Calculations on Sn substituting for Bi in BiSe2 [P-1] (1 in 12) with r2SCAN+D3(BJ) (remark: doubtful: it includes the strain energy of another functional's geometry) yield a substitution energy of 0.4 eV.

With DFT-r2SCAN, we obtain for a neutral silicon vacancy defect (site 2 of 3) in tetragonal Ca2TaPt3Si4 [P-4m2] (vs. pure elements, 40 atoms/cell) a formation energy E_f of 1.4 eV.

With DFT-r2SCAN, we obtain for the (110) surface of Sr4Ca3 [I4/mmm] (9.7 Å film) a work function φ of 2.7 eV.

Calculations on a neutral Mg-on-Te antisite (4-fold site) in MgGa2Te4 [R-3m] (28-atom cell, from the pure elements) with SCAN+rVV10 (remark: doubtful: it includes the strain energy of another functional's geometry) yield a formation energy E_f of 2.1 eV.

With PBEsol+DMFT, we obtain for the tetragonal SrRh2Ga2 (100) surface [I4/mmm] (d_slab = 4.3 Å) a max. long-lived d moment (PM state) of 0.045 Bohr magnetons, a largest instantaneous d-electron local moment of 1.096 Bohr magnetons and a mass enhancement m*/m of 1.095.

Calculations on the orthorhombic Ra2AuO3 (001) surface [Immm] (d_slab = 13.4 Å) with DFT-PBEsol yield a surface energy σ of 0.5 J m-2.

With DFT-PBEsol, we obtain for trigonal SrCaAu2Sn2 [P-3m1] a bulk modulus B of 57 GPa.

With r2SCAN+D3(BJ), we obtain for the cubic CaInF6 (001) surface [Fm-3m] (d_slab = 4.3 Å) a density of states N(E) averaged over approximately E_F ± 0.2 eV of 2.562 states/eV per atom.